First-principles data

- perovskite cell of 8 BaTiO3 units with co-substitution of 2 Ba by Nd and 2 Ti by Al, one SQS cell, no residual stress, Cm, pseudocubic axes a ≤ b ≤ c, single domain, 0 K, strain held fixed: r2SCAN+rVV10 with PBEsol's Born charges and ε∞ (remark: this method missed its lab check; seems to include a switch that may be irreversible; the cell is polar, so this may be a frozen ferroelectric's response) a-axis relative permittivity between −1 and +1 MV/cm 170, induced polarization along the a axis at 1 MV/cm for the stiffer field polarity 10.28 μC/cm2, ESD at 1 MV/cm along a (stiffer bias polarity) 4.33 J/cm³, field-induced polarization along a at 1 MV/cm (softer sense) 19.69 μC/cm2, energy stored per unit volume at 1 MV/cm along a, in the more easily polarised sense 4.50 J/cm³
- one Re atom on free-standing monolayer 1H-WS2 with O in place of one S of the upper face: rev-vdW-DF2 on r2SCAN+rVV10 geometries (remark: the same calculation in r2SCAN+rVV10 missed its lab check; a lower state that displaces an atom of the sheet isn't counted) −ΔE_ads at the most stable site, relative to the free atom 2.68 eV, relative energy of the deepest site (zero: adatom on pristine sheet) -1.33 eV
- RuSi in #221, Fe impurity, chemical potentials bounded by the elemental phases or spontaneous vacancy formation, competing compounds not considered: r2SCAN (remark: this method missed its lab check; this route is in doubt) Q (V_Ru mechanism, equilibrium, Ru-rich, from the most stable site) 4.83 eV, Si-rich equilibrium activation enthalpy of diffusion via V_Ru, with its most stable site as the zero of energy 4.56 eV
- zincblende GaP, V_P defect, spin-polarized, total moment 0 μB at charge state -1 and 1 μB at charge state -2: HSE06 (remark: one charge is never the lowest (negative U); such energies were too low in their lab check) vertical photoionization energy for electron emission from charge state -2 0.47 eV, vertical emission energy for radiative hole capture at charge state -2 1.78 eV
- bare Cu(111), one impact of a neutral 5 eV F atom, incident along the normal, on a line that passes 0.71 Å from Cu at the top and 1.90 Å from Cu at the top, slab at 0 K, at the moment of the greatest force on the projectile: r2SCAN (remark: not checked against measurements; one trajectory, not a mean) potential energy referenced to the undisturbed surface and a distant projectile 1.62 eV
- reaction Mo(N(CH3)2)4* + H* → Mo(N(CH3)2)3* + HN(CH3)2* on Mo(321) precovered with 10.8 H per nm², A = 1.67 nm²: rev-vdW-DF2 (remark: this method missed its lab check on clean surfaces' barriers; the clean surface was searched harder than the layer; only an estimate, as no saddle converged; the clean surface's cell may differ in width; the clean surface's value is doubtful) TS energy shift, covered minus clean surface, gas-referenced 1.88 eV
- hexagonal BN, H_i-B_N pair, at the measured lattice, charge 0, spin 1/2, about Cs symmetry, nucleus: B with 2 N at 1.43 to 1.44 Å and 1 B at 1.59 Å, 1.59 Å from the atom with the most spin, mean of 2 alike: HSE06 boron-11 quadrupole coupling constant (QCC) 4.51 MHz, quadrupole asymmetry parameter 0.34, Voronoi spin population of the atom 0.026 electrons, l = 0 projected spin population in the atom's PAW sphere -0.003 electrons, l = 1 component of the spin population in the atom's PAW sphere 0.003 electrons
- MoN in #62, Ta impurity, chemical potentials bounded by the elemental phases or spontaneous vacancy formation, competing compounds not considered: optB86b-vdW on r2SCAN geometries (remark: not checked against measurements; the perfect host can distort, which makes this less sure; this route is in doubt) equilibrium Ea for interstitial diffusion from the ground-state site, Mo-rich 10.27 eV, equilibrium Ea for interstitial diffusion from the ground-state site, N-rich 11.34 eV
- bare CoSi2(111), ending in a Si-Co-Si trilayer, ordered monolayer of the carboxylic acid C5H10O2 (R-COOH → RCOO* + ½ H2, R = butyl), 4.1 molecules per nm², 2 per cell: BEEF-vdW on rev-vdW-DF2 geometries (remark: not checked against measurements) reaction energy per molecule relative to the uncoated surface and gas-phase molecules (negative = favorable) -1.26 eV, work function of the unfunctionalized surface 5.37 eV
- monoclinic ZrO2 in P21/c, C on O's site next to Si on Zr's site, charge -1, spin 1/2, on the O site with 4 Zr at a mean 2.21 Å, about C1 symmetry, nucleus: C with 1 Si at 1.86 Å and 3 Zr at 2.35 to 2.57 Å, part of the defect and with the most spin: r2SCAN on HSE06 geometries (remark: this charge is never the stable one) Voronoi spin population of the atom 0.714 electrons
- gaseous SiF(NCO), name: fluoro(isocyanato)silicon: binary-encounter-Bethe (BEB) theory on Hartree-Fock orbitals with an ωB97M-V threshold (remark: this method missed its lab check) maximum total electron-impact ionization cross section 7.51 Å²
- bare monoclinic HfO2(-111), C atom (bonded to 3 H and C) of intact adsorbed BuSH, coverage 0.76 per nm²: HSE06 ΔSCF on r2SCAN+rVV10 geometries (remark: not checked against measurements) core-level C 1s binding-energy shift (relative to C bonded to 3 H and C in gaseous BuSH) -0.87 eV
- β-Ga2O3, V_O-Ca_Ga pair, CN(O site) = 3 Ga at 1.91 Å on average, CN(Ga site) = 6 O at 2.00 Å on average, total moment 0 μ_B in the +1 charge state and 1 μ_B in the 0 charge state: DD-r2SCAN (remark: one charge is never the lowest (negative U)) transition level ε(+/0) measured from the VBM 4.13 eV, transition level ε(+/0) measured down from the CBM 1.41 eV
- CdI2-type HfS2, Ni_Hf defect: HSE06 (remark: this method missed its lab check) most positive stable charge state 0.00 e, lowest stable net charge -2 e
- (101) surface of α-cristobalite SiO2 with a single-silanol density of 4.9 nm⁻², N atom (in C4H12NO3Si; bonded to H, C and Si; accepting an H bond from O, donating an H bond to O) of the adsorbed product of the step O-SiH2(NHtBu)* + O3 → O-SiH(NHtBu)(OOOH)* (earlier: SiH2(NHtBu)2 binds at O-H and loses NHtBu as tBuNH2), θ = 0.61 nm⁻²: r2SCAN ΔSCF on r2SCAN+rVV10 geometries (remark: its lab check passed, but had no case like this; the product may have lower forms) N 1s BE (vs. E_vac of the adsorbate-free surface, one-point calibration to experiment) 404.20 eV
- amorphous In-Ga-Zn oxide (In:Ga:Zn = 1:2:1), O atom (bonded to 1 In, 1 Ga and 1 Zn; 3.24 Å from the defect) at an O vacancy (charge 0; the missing O was bonded to 1 In and 2 Ga; nearest metals Ga at 1.6 Å, In at 1.9 Å, Ga at 2.4 Å, Zn at 2.8 Å and In at 3.6 Å): r2SCAN (remark: such values missed their lab check; a learned potential made the glass) electric quadrupole coupling constant C_Q of the O-17 nucleus 6.44 MHz, η (EFG) 0.45
- clean β-Si3N4(0001) surface, surface N atom (bonded to H and 2 Si; 0.3 Å below the adsorbate-free surface's top heavy atom; one of 2 alike) beside reacted SiH3(NiPr2) (split into C6H14NSi (on N and Si), H (on Si) and 2 × H (on N)), θ = 0.67 nm⁻²: r2SCAN+rVV10 (remark: the surface is metastable, as it has a lower form; other products may be lower) d_N-H 1.01 Å, min. N-Si bond distance 1.70 Å, longest N–Si bond length 1.71 Å
- AlN (wurtzite), Sr content 4.17% and Ge content 4.17% of cation sites, zero pressure, single Al44Sr2Ge2N48 SQS realization, lowest switching path found with all atoms free to move independently, 48 f.u.: PBEsol (remark: not checked against measurements) barrier height for polarization switching 84.8 meV per formula unit
- V adatom on Au(100): r2SCAN+rVV10 (remark: this method missed its lab check on barriers) ΔE_hop, easy direction 0.867 eV, activation energy for adatom exchange with a surface atom 0.227 eV
- O vacancy near the SiO2/Si0.75Ge0.25(001) interface, Si0.75Ge0.25 coherently strained to Si, 2.0 Å into the amorphous SiO2 from interface 1, total charge 0, reaction: Si-Si + HCl → Si-Cl + H-Si: RPBE (remark: one path at one site in one model; may include a change elsewhere in the stack; not checked against measurements) forward activation energy 1.02 eV, reverse activation energy 1.89 eV, ΔE = E_final − E_initial -0.87 eV
- TiSi2 in Fddd, free-standing 1.07 nm thick (001) film, with a the shortest axis and c the longest, 5 atomic layers, with 5.1 Cl atoms/nm² adsorbed in an ordered layer on the top face: r2SCAN (remark: this method missed its lab check on elements' work functions) electron work function W, mean of the top and bottom sides 4.65 eV
- wurtzite GaN in P63mc, Pt on Ga's site, charge +1, spin 1, about Cs symmetry, nucleus: Ga with 4 N at 1.93 to 1.96 Å, 3.22 Å from the atom with the most spin: PBEsol on HSE06 geometries (remark: the ground state is unsure; the isotropic part lacks core polarization) ⁶⁹Ga isotropic hyperfine coupling -14.9 MHz, ⁶⁹Ga anisotropic hyperfine parameter b (A∥ = a + 2b) 0.74 MHz
- HfSe2 under ZrSSe (S-Zr-Se from the bottom), AbC BaC-stacked bilayer, site order bottom to top, uppercase = anion, coherently strained layers: HSE06 on r2SCAN+rVV10 geometries (remark: not checked against measurements) calculated electronic band gap 1.15 eV
- pristine MgO(100), C atom (bonded to H, O and 2 C; one of 4 alike) of intact adsorbed Ti(OiPr)4, θ = 0.57 nm⁻²: r2SCAN+rVV10 d_C-H 1.10 Å, d_C-O 1.42 Å, bond distance R(C–C) 1.52 Å, vertical position with respect to the top non-H surface atom prior to adsorption 3.1 Å